Task: estimate the PBEsol result for PdTe2 (P-3m1).
Answer: density of states within about 0.2 eV of the Fermi energy 0.496 states/eV per atom and mean carrier speed at the Fermi energy 6.338 10⁵ m/s

Task: estimate the r2SCAN result for Na3Ag5Se4 (P-43m).
Answer: density 5.676 g/cc, average nearest-neighbor distance 2.796 Å, lattice parameter along the a axis 6.466 Å, average bond length from Na to its 4 closest atoms 2.804 Å and average bond length from Ag to its 4 closest atoms 2.797 Å